Computed values

[DFT-PBE] α-Rh2O3, (0001) surface, 4.7 Å thick film: E_vac − EF = 5.1 eV
[DFT-PBE] LiAgH3 (R3c), (11-20) surface, 7.5 Å film: E_vac − EF = 4.4 eV